rock-salt KCl
functional: optB88-vdW
directionally averaged hole effective mass (harmonic mean): 1.579 m_0

InAlO3 (R32, No. 155)
functional: GGA-PBEsol
remark: doubtful
directionally averaged hole effective mass (harmonic mean): 1.744 m_0

Ruddlesden-Popper Sr2TiO4 (I4/mmm), at 2 GPa
functional: WC
directionally averaged hole effective mass (harmonic mean): 1.384 m_0

GeSnCl4 (C2/m)
functional: rev-vdW-DF2
remark: doubtful
directionally averaged hole effective mass (harmonic mean): 1.523 m_0

LiBPbO4 (I-4, No. 82)
functional: DFT-LDA
directionally averaged hole effective mass (harmonic mean): 2.603 m_0

Y4InN5 (Immm), on the lattice of Sc4InN5
functional: DFT-LDA
remark: doubtful: the gap is so narrow that the bands may be inverted
directionally averaged hole effective mass (harmonic mean): 0.467 m_0

Ga5PAs4 (R3m), -1% biaxial strain in the (0001) plane
functional: r2SCAN+D3(BJ)
directionally averaged hole effective mass (harmonic mean): 0.127 m_0

ZnSnO2 (P4mm, No. 99)
functional: r2SCAN+rVV10
remark: doubtful
directionally averaged hole effective mass (harmonic mean): 1.095 m_0

HfZrO4 (Pc), -2% biaxial strain in the (100) plane
functional: r2SCAN meta-GGA
remark: doubtful
directionally averaged hole effective mass (harmonic mean): 2.886 m_0

ZrCl4 (P2/c), -1.5% uniaxial strain along [010]
functional: r2SCAN meta-GGA
remark: doubtful
directionally averaged hole effective mass (harmonic mean): 1.819 m_0

ordered Hf0.5Zr0.5S2 (C2/m, No. 12)
functional: GGA-PBE
directionally averaged hole effective mass (harmonic mean): 0.653 m_0

Mg2Cl3Br (P3m1)
functional: PBE+D3(BJ)
directionally averaged hole effective mass (harmonic mean): 0.871 m_0
isotropic shear modulus μ (Hill approximation): 12.20 GPa
Hill Young's modulus EH: 30.70 GPa
elastic stiffness c11: 69.21 GPa
elastic stiffness c12: 18.25 GPa

Mn2SnMoO7 (Cm, No. 8), (001) biaxial strain, ε = -1%
functional: DFT-LDA
remark: doubtful: the gap is so narrow that the bands may be inverted
directionally averaged hole effective mass (harmonic mean): 1.565 m_0

ordered CuIn0.5Al0.5O2 (P-3m1, No. 164)
functional: GGA-PBE
remark: doubtful
directionally averaged hole effective mass (harmonic mean): 3.428 m_0

Ga2AlPAs2 (I-4m2, No. 119)
functional: GGA-PBEsol
directionally averaged hole effective mass (harmonic mean): 0.171 m_0
isotropic shear modulus μ (Hill approximation): 44.59 GPa
Hill Young's modulus EH: 111.7 GPa
elastic stiffness c11: 143.1 GPa
elastic stiffness c12: 27.67 GPa

defect chalcopyrite CdGa2Se4 (I-4), -1.5% biaxial strain in the (001) plane, other dimensions held
functional: revTPSS
directionally averaged hole effective mass (harmonic mean): 0.306 m_0

Rb2AuCuO2 (C2/m)
functional: GGA-PBEsol
remark: doubtful
directionally averaged hole effective mass (harmonic mean): 0.554 m_0

Na2TaNbO6 (R3), +2.25% shear strain between [1-100] and [0001]
functional: GGA-PBEsol
remark: doubtful: the k-points may have missed a band edge, or a crossing of bands
directionally averaged hole effective mass (harmonic mean): 2.574 m_0

GeSi2N4 (Pm, No. 6), (001) biaxial strain, ε = -1%
functional: vdW-DF-cx
remark: doubtful
directionally averaged hole effective mass (harmonic mean): 1.186 m_0

ordered Mg0.5Cd0.5Se0.75Te0.25 (P3m1, No. 156)
functional: TASK
directionally averaged hole effective mass (harmonic mean): 0.580 m_0

InGaZnO4 (R3m), -3.6% uniaxial strain along [0001], other dimensions held
functional: BLYP
remark: doubtful
directionally averaged hole effective mass (harmonic mean): 1.868 m_0

Cu2ScGaO4 (P-3m1, No. 164)
functional: GGA-PBEsol
remark: doubtful
directionally averaged hole effective mass (harmonic mean): 1.044 m_0
elastic stiffness c11: 215.5 GPa
elastic stiffness c12: 80.66 GPa
elastic stiffness c13: 108.9 GPa
elastic stiffness c33: 440.5 GPa
Voigt-Reuss-Hill Poisson ratio ν_VRH: 0.353

ordered Ge0.3Si0.7 (Imm2, No. 44), (001) biaxial strain, ε = +1.6%
functional: optB86b-vdW
remark: doubtful: the gap is so narrow that the bands may be inverted
directionally averaged hole effective mass (harmonic mean): 0.214 m_0

10H-SiC (P3m1, No. 156), uniaxial strain ε = -1% along [1-100]
functional: r2SCAN meta-GGA
directionally averaged hole effective mass (harmonic mean): 0.668 m_0
elastic strain energy: 1.675 meV per atom
uniaxial stress (tension positive): -5.065 GPa
experimental value: unstrained SiC (6H, P63mc): hole mass 1 m_e (single overall value)